As5P3 (P3m1) by PET-MAD-S 1.6 (machine-learned potential) (remark: doubtful: it includes the strain energy of another functional's geometry) -> ΔH<sub>mix</sub> from the P-3m1 end members P and As 30.78 meV atom⁻¹